Simulation summary

With r²SCAN+rVV10, we obtain for a film of Pm-3m SmRh(100) on Pbam Bi2Al4O9(001) a shortest distance across of 2.19 Å and an interface dipole of 0.37 eV.
Calculations on crystalline Zr3TiN4 on an a-Al2O3 substrate, interfacial oxygen 4.5 nm⁻² with r2SCAN meta-GGA (remark: a learned potential made the glass) yield a work function of the parted electrode of 5.413 eV.
Calculations on the 3C-SiC(001)–YPb3 interface with r²SCAN with HSE06 band edges (remark: this method failed its lab check) yield an electron barrier of 0.37 eV and a hole barrier of 1.85 eV.
Calculations on a film of Pnma HfSi(110) on Fm-3m CoSi2(110) with r²SCAN+rVV10 yield a work of separation of 3.28 J/m², a shortest distance across of 2.18 Å and a contact potential of -1.21 eV.
Calculations on a Re(0001)/α-cristobalite-type SiO2(001) stack with r²SCAN+rVV10 (remark: the interface didn't stay intact) yield a spacing of 1.27 Å.
Calculations on the GaAs/GaAsP (43.75% P) heterojunction on a (001) GaAs substrate with HSE06+SOC yield an electron barrier from the first layer into the second of 0.246 eV, a hole barrier from the first layer into the second of 0.122 eV, a computed first layer's gap of 1.304 eV and a computed second layer's gap of 1.672 eV.
Calculations on the diamond(111)–Y2C interface with r2SCAN meta-GGA yield an interface energy of 2.45 J/m².
Calculations on As substituting for Si at the TiSi(010)/Si(110) interface (1.59×10¹⁴/cm²) with HSE06 hybrid DFT (remark: an idealized interface; the same calculation in r2SCAN failed its lab check) yield a shift of the electron barrier (doped less clean) of 0.04 eV.
With HSE06+SOC, we obtain for the MgSTe (68.75% Te)/ZnTe heterojunction on a (001) GaSb substrate an electron barrier from the first layer into the second of -0.007 eV, a hole barrier from the first layer into the second of -0.734 eV, a computed first layer's gap of 2.700 eV and a computed second layer's gap of 1.959 eV.
Calculations on WSi2N4 on WSeS with r²SCAN+rVV10 with HSE06 band edges yield an electron barrier from the lower sheet into the upper of 1.042 eV.
With r²SCAN+rVV10 with HSE06 band edges, we obtain for Fm-3m YN(100) contacted by Fm-3m TiN(100) (remark: this method failed a lab check: a barrier's change between two metals on one substrate) an electron barrier of -0.21 eV and a hole barrier of 1.28 eV.
With r²SCAN+rVV10 with HSE06 band edges, we obtain for Ibam SiS2(010) on P4mm BaTiO3(100) a valence offset (film less substrate) of -0.52 eV and a conduction offset (film less substrate) of 0.08 eV.
With r²SCAN with hybrid band edges, we obtain for amorphous Ge0.9Be0.1O1.9 on 4H-SiC (remark: a learned potential made the glass) a hole barrier of 3.519 eV.
With r²SCAN+rVV10, we obtain for a Mo(110)/polar orthorhombic hafnia-type HfO2(110) stack (remark: this method failed a lab check: a work of adhesion's change between two substrates) a work of separation of 1.98 J/m², a work of adhesion (at most twice the metal's surface energy) of 1.98 J/m² and a contact angle of 114 degrees.
With r2SCAN meta-GGA, we obtain for the Si(110)–CrB interface an interface energy of 1.60 J/m².
Calculations on Pmn21 Cu2MgSiS4(110) on Pm-3m KHgF3(100) with r²SCAN+rVV10 with HSE06 band edges yield a valence offset (film less substrate) of 1.18 eV and a conduction offset (film less substrate) of 2.12 eV.